monoclinic Pd₄AuAs (C2/m, #12) | r2SCAN meta-GGA | E_form -0.24 eV atom⁻¹